Q: What does DFT (PBEsol) give for Ba4SbCl5 (space group Immm) (remark: doubtful)?
A: The static dielectric constant κ is 10.

Q: What does DFT (PBEsol) give for Zn2SiGePAs3 (space group P1) (remark: doubtful)?
A: The static dielectric constant κ is 15.

Task: estimate the DFT (r2SCAN) result for copper(I) tetracyanoborate (CuBC4N4) (space group P-43m) (-4.5% uniaxial strain along [001]).
Answer: static dielectric constant κ 3

Task: estimate the DFT (PBEsol) result for CsNCO (space group R3m).
Answer: static dielectric constant κ 5

Q: What does DFT (r2SCAN) give for GaAlS2Se (space group Cm) (+1% biaxial strain in the (100) plane)?
A: The static dielectric constant κ is 8.

Q: What does DFT (r2SCAN) give for BeRb3KP2 (space group R3m)?
A: The static dielectric constant κ is 8.

Task: estimate the DFT (PBEsol) result for Ga2S2Te (space group I4_1md) (+1.5% biaxial strain in the (110) plane, other dimensions held).
Answer: static dielectric constant κ 9

Q: What does DFT (PBEsol) give for Ca2CdO3 (space group Immm)?
A: The static dielectric constant κ is 16.

Q: What does DFT (r2SCAN) give for ZnSiS3 (space group R-3)?
A: The static dielectric constant κ is 12.

Task: estimate the DFT (r2SCAN) result for CdN6 (space group C2) (-1.2% uniaxial strain along [100]).
Answer: static dielectric constant κ 9

Q: What does DFT (PBEsol) give for Ti2LaKO6 (space group C2/m) (+2% uniaxial strain along [010], other dimensions held)?
A: The static dielectric constant κ is 19.

Q: What does DFT (PBEsol) give for BaCdOSe (space group P63mc)?
A: The static dielectric constant κ is 12.

Task: estimate the DFT (r2SCAN) result for Ba4As2HBr (space group R-3m).
Answer: static dielectric constant κ 18

Q: What does DFT (PBEsol) give for SnMg2GeAs4 (space group I-4) (remark: doubtful)?
A: The static dielectric constant κ is 15.

Task: estimate the DFT (PBEsol) result for GaLi2LuS4 (space group I-4).
Answer: static dielectric constant κ 7

Q: What does DFT (r2SCAN) give for M'-YTaO4 (space group P2/c) (-0.5% biaxial strain in the (010) plane)?
A: The static dielectric constant κ is 16.

Task: estimate the DFT (r2SCAN) result for 3C-SiC (space group F-43m) (+2.25% shear strain between [110] and [001]).
Answer: static dielectric constant κ 10
As measured, unstrained SiC (3C, F-43m) has a static permittivity of 10.

Task: estimate the DFT (r2SCAN) result for Cs2Rb2OBr2 (space group I4/mmm).
Answer: static dielectric constant κ 8

Q: What does DFT (r2SCAN) give for Al3InAs4 (space group Pmm2) (on the lattice of InAl3P4)?
A: The static dielectric constant κ is 10.

Q: What does r2SCAN+D3(BJ) give for Zn4SeS3Br4 (space group P1)?
A: The static dielectric constant κ is 8.

Q: What does DFT (PBEsol) give for Ga4InAgTeS3Se4 (space group Cm) (remark: doubtful)?
A: The static dielectric constant κ is 12.

Task: estimate the DFT (PBEsol) result for RbKLiRhH6 (space group P3m1).
Answer: static dielectric constant κ 7

Q: What does DFT (PBEsol) give for rubidium hafnium chloride (Rb2HfCl6) (space group P-3m1)?
A: The static dielectric constant κ is 10.

Q: What does DFT (r2SCAN) give for Cd3Ba3SbAs2H3 (space group R3)?
A: The static dielectric constant κ is 18.